{"compound": "a-SiO2 with 4.1 surface OH sites per nm²", "system": "band of the rock of CH3 bonded to Si (the 2nd highest in wavenumber of 3 such; one mode per cell) at the reacting site after the step O-H* + SiMe3(NMe2) → O-SiMe2(NMe2)* + CH4, 1.5 nm² supercell", "method": "r²SCAN+rVV10", "remark": "such values missed their lab check in r2SCAN+rVV10; one small patch, and a learned potential made the glass; noisy force constants; the product may have lower forms", "vibrational frequency in the harmonic approximation [cm-1]": 753, "harmonic wavenumber with deuterium substituted for hydrogen [cm-1]": 582}